Au₂CoMgB (P4/mmm) / PBEsol+SOC / electronic DOS in a window of about ±0.2 eV centered on the Fermi energy 0.564 states/eV per atom / largest local magnetic moment (spin contribution) 1.009 μ_B / largest magnitude of the atomic orbital moment μL 0.114 μ_B
GaNi₅P (P4/mmm), +1.6% biaxial strain in the (100) plane / HSE06 / electronic DOS in a window of about ±0.2 eV centered on the Fermi energy 0.102 states/eV per atom / strain energy 5.111 meV atom⁻¹ / direction-averaged in-plane stress σip (positive for tension) 4.206 GPa
Bi₂Se₃ (bismuth selenide) (R3̄m), at 2 GPa / WC / electronic DOS in a window of about ±0.2 eV centered on the Fermi energy 0.239 states/eV per atom
Ga₃PdNi₂Mg₃ (P6̄), -1% uniaxial strain along [11-20] / PBEsol / electronic DOS in a window of about ±0.2 eV centered on the Fermi energy 0.438 states/eV per atom / uniaxial stress (tension positive) -0.940 GPa
Zn₇Ba₂Ge (P4̄m2) / r2SCAN / electronic DOS in a window of about ±0.2 eV centered on the Fermi energy 0.654 states/eV per atom
BaIrGe (P4/nmm) / SOGGA (remark: doubtful: it relaxed to a cell whose proportions differ from the given one's by over 8%) / electronic DOS in a window of about ±0.2 eV centered on the Fermi energy 0.719 states/eV per atom
W₂ReS₆ (Cm) / rev-vdW-DF2 / electronic DOS in a window of about ±0.2 eV centered on the Fermi energy 0.529 states/eV per atom
CoAg (P3m1), on the lattice of CoCu / TM / electronic DOS in a window of about ±0.2 eV centered on the Fermi energy 0.493 states/eV per atom / Fermi velocity averaged over the Fermi surface 5.208 10⁵ m/s / spin polarization ratio near the Fermi energy -45.92 % / largest local magnetic moment (spin contribution) 1.594 μ_B
Si3Sn (Fm-3m) / LAK / electronic DOS in a window of about ±0.2 eV centered on the Fermi energy 0.488 states/eV per atom / Fermi velocity averaged over the Fermi surface 14.07 10⁵ m/s
CuAgNiCo (Pmm2) / r2SCAN / electronic DOS in a window of about ±0.2 eV centered on the Fermi energy 0.667 states/eV per atom / Fermi velocity averaged over the Fermi surface 3.871 10⁵ m/s / spin polarization ratio near the Fermi energy -58.45 % / shear modulus (VRH average) 49.57 GPa / Young's modulus (Voigt–Reuss–Hill average) 134.2 GPa / largest local magnetic moment (spin contribution) 2.090 μ_B
AlPd₂Pt (Fmmm), +1% uniaxial strain along [100] / r2SCAN / electronic DOS in a window of about ±0.2 eV centered on the Fermi energy 0.533 states/eV per atom / strain energy 0.218 meV atom⁻¹ / uniaxial stress (tension positive) 0.446 GPa
GeBiS (C2/m), on the lattice of GeSbS / vdW-DF-cx / electronic DOS in a window of about ±0.2 eV centered on the Fermi energy 0.168 states/eV per atom
Ti₃HfSi₂ (Fmm2) / PBEsol / electronic DOS in a window of about ±0.2 eV centered on the Fermi energy 0.505 states/eV per atom
Al₃Cu₃Ag₂Ni₂ (Cm), at 6 GPa / PBEsol / electronic DOS in a window of about ±0.2 eV centered on the Fermi energy 0.376 states/eV per atom
MnGaLi₂Se₄ (P2/m), on the lattice of Li2ScMnSe4 / r2SCAN / electronic DOS in a window of about ±0.2 eV centered on the Fermi energy 0.218 states/eV per atom / spin polarization ratio near the Fermi energy 96.95 % / largest local magnetic moment (spin contribution) 4.046 μ_B
ZrCuGe (I4/mmm) / OFR2 / electronic DOS in a window of about ±0.2 eV centered on the Fermi energy 0.302 states/eV per atom
Au₄Nb (I4/m) / r2SCAN / electronic DOS in a window of about ±0.2 eV centered on the Fermi energy 0.837 states/eV per atom / shear modulus (VRH average) 24.18 GPa / Young's modulus (Voigt–Reuss–Hill average) 69.31 GPa / elastic stiffness constant C11 205.5 GPa / elastic stiffness constant C12 164.5 GPa / elastic stiffness constant C13 155.5 GPa
BaCuSn3 (I4mm), on the lattice of BaPdSn3 / PBEsol / electronic DOS in a window of about ±0.2 eV centered on the Fermi energy 0.268 states/eV per atom
Mo₃C₂ (P4/mbm), on the lattice of Mo3B2 / LDA / electronic DOS in a window of about ±0.2 eV centered on the Fermi energy 0.785 states/eV per atom
1T-vanadium ditelluride, +1% uniaxial strain along [0001], other dimensions held / LDA / electronic DOS in a window of about ±0.2 eV centered on the Fermi energy 0.839 states/eV per atom / Fermi velocity averaged over the Fermi surface 2.818 10⁵ m/s / spin polarization ratio near the Fermi energy -1.74 % / largest local magnetic moment (spin contribution) 0.482 μ_B / MAE density (easy axis if positive) -0.812 MJ/m³ / orbital contribution to the magnetic moment of the most magnetic element 0.000 μ_B
BiZnAg (C2/m) / TM / electronic DOS in a window of about ±0.2 eV centered on the Fermi energy 0.267 states/eV per atom
Al₂Pd (Fm3̄m), -1.5% biaxial strain in the (110) plane, other dimensions held / optB88-vdW / electronic DOS in a window of about ±0.2 eV centered on the Fermi energy 0.380 states/eV per atom / Fermi velocity averaged over the Fermi surface 10.58 10⁵ m/s
ZrTi₂Se₅Te (P3m1), +1.5% biaxial strain in the (0001) plane / rev-vdW-DF2 (remark: doubtful: the average over energy may be far from the value at the Fermi level itself, and can even change the other way) / electronic DOS in a window of about ±0.2 eV centered on the Fermi energy 0.294 states/eV per atom
Ga₂Pt₄ScMg (Amm2), on the lattice of MgScPt4Si2 / PBEsol / electronic DOS in a window of about ±0.2 eV centered on the Fermi energy 0.332 states/eV per atom